Calculated properties

r2SCAN with HSE06's shift gives amorphous arsenic-antimony-selenium (28 at.% As, 36 at.% Sb and 36 at.% Se) (remark: a learned potential made the glass) a refractive index at 1550 nm of 4.071.